DFT (LDA) predicts that ilmenite SrSnO3 (relaxed to zero stress) (remark: not checked against measurements; the ilmenite-type cell's phonons weren't tested) has an energy relative to perovskite of 304.3 meV per formula unit.
RPBE gives NO adsorbed on bare NiSi(010), in the setting Pnma, whose b is the shortest axis (coverage 0.89 per nm², reacted: split into N (on Ni and Si) and O (on Si), 1 N-O bond opened) (remark: not checked against measurements; the thin slab distorts; the surface is metastable, as it has a lower form; other products may be lower) an E_ads for reactive adsorption from the gas phase (negative if exothermic) of -4.66 eV.
r²SCAN+rVV10 gives substitutionally doped 2H-WSe2 (P63/mmc, P on Se, site fraction 6.25%, N_P = 2.0×10²¹ cm⁻³) (bulk layered material, neutral dopants in a periodic supercell, r2SCAN+rVV10 lattice constants of the pristine host) (remark: not checked against measurements; rough, as the carriers share unlike valleys) a mean Δa/a0 (free cell) of -0.362 %, a (c − c₀)/c₀ expected on cell optimisation of -1.393 %, a fractional change in lattice spacing normal to c if the supercell were relaxed of 0.154 %, a relative change in lattice parameter per unit dopant concentration of -1.80 Å^3 and a theoretical strain-only band gap change ΔEg on doping of -0.068 eV.
LAK with a full core hole on r²SCAN geometries predicts that an O atom (neighbours Ga at 1.83 Å (which has 4 O), Zn at 2.07 Å (4 O), Zn at 2.07 Å (3 O), In at 2.14 Å (6 O); 3.06 Å from the defect) at an O vacancy (charge +2; the missing O was bonded to 1 In, 1 Ga and 1 Zn; nearest metals Zn at 2.1 Å, In at 2.5 Å, Ga at 3.0 Å, Ga at 3.1 Å and Ga at 3.5 Å) in amorphous InGaZnO4 generated with a cooling rate of 270 K/ps (broadening width 1 eV, energies corrected to reproduce the experimental peak in ZnO) (remark: not checked against measurements; a learned potential made the glass) has a maximum cross-section σ_max of the 1st of 3 O K-edge absorption peaks of 1.09 Mb, a peak absorption cross section at the oxygen K edge (2nd peak out of 3) of 0.99 Mb and a σ_peak (O K-edge XAS, peak 3 of 3) of 0.59 Mb.
r²SCAN on r²SCAN+rVV10 geometries predicts that intact adsorbed SiMe4 on (2×2)-O_fcc/Ir(111) at θ_O = 0.25 (surface coverage 0.98 nm⁻²) has a post-adsorption work function φ of 4.96 eV.
DD-PBE0 on HSE06 geometries predicts that substitutional Ni on the Si site in 4H-carborundum (P6_3mc, #186) (4H polytype, charge -1, spin 3/2, on the hexagonal site of Si, about C3v symmetry, nucleus: Ni with 4 C at 1.97 to 1.99 Å, part of the defect and with the most spin) (remark: transition-metal guests' couplings missed their lab check; the orbital term is left out, and may be large) has a ⁶¹Ni anisotropic hyperfine interaction constant b (A∥ = a + 2b) of 0.27 MHz.
r²SCAN on r²SCAN+rVV10 geometries gives the reaction Si-H + NH3 → Si-NH2 + H2 of one molecule with one Si-H bond in amorphous SiC:H with a hydrogen content of 42 at.% (simulation cell Si40C44H60) (at one 1.49 Å bond picked as typical, with the attacked Si bonded to 1 H, 2 C and 1 Si, and the leaving H to 1 Si) (remark: barely checked against measurements; the glass is a bond-switching model; probably about 0.2 eV too low, to judge by coupled cluster on molecules) a transition-state energy relative to the gas-phase molecule and pristine glass of 2.11 eV and an Ea (from the molecule's lowest state next to the bond) of 2.00 eV.
PBEsol on r²SCAN geometries predicts that interstitial Mo in amorphous TiO2 (lowest-energy site per supercell, averaged over supercells) (remark: not checked against measurements; a learned potential made the glass; this method may prefer other sites; charge or spin leaves the guest in some cells; an electronic state is unsure) has a (4+/3+) thermodynamic transition level above the valence band edge of 2.12 eV.
r²SCAN+rVV10//rev-vdW-DF2 predicts that CH3NH(a) → CH3N(a) + H(a) on NiAl(110)-Al/Ni (remark: the same calculation in rev-vdW-DF2 missed its lab check) has a forward activation barrier from the adsorbed reactant of 0.81 eV.
DFT-r2SCAN predicts that the CsCl-type RhAl(110) / Si-terminated fluorite NiSi2(111) junction (listed from the bottom up, strained by up to 1.4%, each crystal's close-packed rows turned from the last one's by 9°) (remark: an idealized interface) has a net Bader charge per unit area of the lower RhAl of 0.9 e/nm² and a net Bader charge per unit area on the top NiSi2 of -0.9 e/nm².
r²SCAN+rVV10 predicts that one H2O molecule in SiO2 (amorphous, Si:OH = 6:1, model formula Si36O75H6) (at the minimum-energy site of one simulation cell, centre 2.56 Å from the closest atom of the guest-free glass, closest contact O···H = 1.72 Å) (remark: not checked against measurements; the glass is a bond-switching model) has a solution energy (relative to the free gas, negative if bound) of -0.75 eV and a zero-point vibrational energy (ZPVE) correction to the solution energy of 0.11 eV.
r²SCAN+rVV10 predicts that polar orthorhombic (Pca21) HfO2 with Mg on 3.12% of the cation sites and compensating vacancies on 1.56% of the O sites ((001) film at +3% biaxial strain, one quasi-random Hf31MgO63 cell) (remark: not checked against measurements) has an εr^S (static, mean) of 24.7, a clamped out-of-plane dielectric constant of the film (static) of 25.4, an average ion-clamped dielectric constant ε∞ of 4.63, a long-axis (a) static dielectric constant, strain-clamped of 20.0, an εb at fixed strain (static) of 28.7 and a κ along the polar axis c (static, fixed strain) of 25.4.